- Nb3Pd (Pm-3n, No. 223): PET-OMAD-S (machine-learned potential) wavenumber of the lowest-lying optical phonon at the Brillouin zone centre (negative if imaginary) 106.8 cm-1